Calculated properties

WS3 [No. 221], (111)-plane biaxial strain: +1.2% by GFN1-xTB (tight binding) => lowest zone-centre optic mode frequency (negative when imaginary) 71.68 1/cm
ordered MgS0.5Te0.5 [No. 156] by r2SCAN meta-GGA => volume 27.7 Å³/atom
BaPd2PSb [No. 99], biaxially strained by +2% in the (001) plane, cell otherwise fixed by DFT (PBE) => mean nearest-neighbour (NN) spacing 2.720 Å, shortest Sb–neighbor distance in the first coordination shell 2.676 Å, maximum first-shell Sb–neighbour separation r_max 2.781 Å
Cs2PdI6 [No. 139], (001)-plane biaxial strain: +0.5% by HSE06@PBE => computed VBM–CBM gap 0.88 eV
BaBi2Cr2O7 [No. 5] by PBE+U => largest on-site spin moment 2.850 μ_B
Sb2O3, sheet by r2SCAN meta-GGA (remark: doubtful: it includes the strain energy of another functional's geometry) => formation enthalpy -1.42 eV atom⁻¹
VOF3 [No. 30] by PBE+D3(BJ) => maximum first-shell F–neighbour separation r_max 1.912 Å
ordered Sn0.25Si0.25Ge0.5 [No. 160], biaxially strained by +2% in the (10-10) plane, cell otherwise fixed by DFT (PBEsol) => computed VBM–CBM gap 0.00 eV